Computed values

HSE06 gives Zn2HgCd2Se5 (11-20) (R3m) (8.3 Å thick layer) a γ_surf of 0.24 J/m2. PBEsol gives MgTl2SiTe2Se2 (C2) a ΔHf of -0.49 eV per atom. r2SCAN predicts that the (11-20) surface of YHfP2 (R-3m) (3.8 Å film) has a work function Φ of 3.31 eV. r2SCAN gives Al4Te3SSe2 (Cm) a mean interatomic distance between sulfur and its 3 nearest neighbouring atoms of 2.323 Å and a mean interatomic distance between tellurium and its 3 nearest neighbouring atoms of 2.656 Å. mBEEF gives AuCu5Sn3Bi3 (P3m1) a N(E) within ~0.4 eV of EF of 0.384 states/eV per atom. TM gives P substituting for Te in NiHf6Te2 (P31m) (site fraction 1/6) (remark: doubtful: it includes the strain energy of another functional's geometry) a substitutional energy of -1.20 eV. r2SCAN gives Al5Co4V (110) (P4/mmm) (4.0 Å thick layer) a calculated band-gap energy of 0.00 eV. PBEsol predicts that MgPb2S2Se (P-3m1) (remark: doubtful: the gap is so narrow that the bands may be inverted) has a harmonic average of the effective mass of holes over crystal directions of 0.233 mₑ. r2SCAN predicts that La4N2O3 (C2/m) (remark: doubtful) has a harmonic average of the effective mass of holes over crystal directions of 1.360 mₑ. HSE06 gives the (100) surface of Sr2GdO4 (Pbam) (6.1 Å film) (remark: doubtful: the cells may be in different spin or electronic states, so their differences needn't come from the stated change) a calculated band-gap energy of 0.46 eV. MACE-MPA-0 (machine-learned potential) predicts that Pt6Ni2Sr4Si3Ge5 (Fmm2) has a cell volume per atom of 19.1 Å³/atom. HSE06 gives SnMgSb2 (I-42d) a calculated band-gap energy of 0.98 eV. HSE06 gives AlZn2CaSi (100) (I-4m2) (8.0 Å thick layer) (remark: doubtful) a N(E) within ~0.2 eV of EF of 0.294 states/eV per atom. PET-OMat-S (machine-learned potential) predicts that a neutral Pt vacancy in Fe2Pt (Pnma) (24-atom cell, Fe-rich) has a defect formation enthalpy ΔHf of 1.94 eV. PBEsol gives CdAgCuSiS2Te2 (C2) (remark: doubtful: the gap is so narrow that the bands may be inverted) an electron effective mass m* of 0.12 mₑ. SCAN+rVV10 gives K2PdH6 (Fm-3m) a ΔHf of -0.33 eV per atom. SOGGA predicts that Na substituting for Nb (site 2 of 2) in monoclinic NbTe2 (C2/m) (site fraction 1/9) (remark: doubtful: it includes the strain energy of another functional's geometry) has a substitutional energy of 1.79 eV. r2SCAN+rVV10 gives As substituting for Sn (site 2 of 4) in Sn8GeSi7 (P-4) (site fraction 1/16) (remark: doubtful) a substitutional energy of 0.26 eV. HSE06 predicts that AlPSSe3 (P1) has a calculated widest band gap in the vicinity of the Fermi level of 2.568 eV and a calculated E_gap (HOMO-LUMO) of 2.568 eV. r2SCAN gives S substituting for P (site 2 of 5) in In4Ga2P5As (Cm) (1 in 15) (remark: doubtful) a substitutional energy of 0.33 eV. HSE06 predicts that Ti substituting for W in Al2Mo5W (P-4m2) (site fraction 1/4) has a N(E) within ~0.4 eV of EF of 0.324 states/eV per atom. r2SCAN+D3(BJ) predicts that neutral antisite Zn on the Pd sublattice in Ga2ZnPdSr (I-4m2) (25-atom supercell) has a N(E) within ~0.4 eV of EF of 0.427 states/eV per atom. r2SCAN gives a slab model of the (001) surface of NiSi (≈11 Å thick, Ni → Ir substitution at the outermost Ni sites) a work function Φ of 4.73 eV. PBEsol predicts that a neutral Si vacancy (next to 2 Ge and 2 Si) in SiGe (R3) (32-atom cell) has a N(E) within ~0.4 eV of EF of 0.205 states/eV per atom. r2SCAN predicts that a neutral vacant Ag site (site 3 of 7) in SnAg14Ge (Amm2) (pure-element reservoirs, 32-atom supercell) has a defect formation enthalpy ΔHf of 0.69 eV. PBEsol gives AlGa2In2As5 (100) (I-4m2) (8.2 Å thick layer) a γ_surf of 0.63 J/m2. LDA gives AlCu2AgS4 (I-42m) a N(E) within ~0.4 eV of EF of 0.616 states/eV per atom. r2SCAN gives neutral antisite As on the Al sublattice (site 2 of 3) in Al3Ga2P4As (Imm2) (30-atom supercell) an average outward breathing displacement of the defect's nearest neighbours of 0.138 Å and a maximum host-atom displacement Δr_max of 0.157 Å. r2SCAN predicts that BiSO (I4/mmm) has a cell volume per atom of 18.9 Å³/atom. r2SCAN gives ZnRh5 (P4/mmm) a cell volume per atom of 13.6 Å³/atom. PET-OMAD-S (machine-learned potential) gives ZnSc2Mg (Fm-3m) a K0 of 60 GPa. PBEsol predicts that GaCu2Pt5 (Pbam) has a softest optical mode frequency at q = 0 (negative if unstable) of 42.71 cm⁻¹.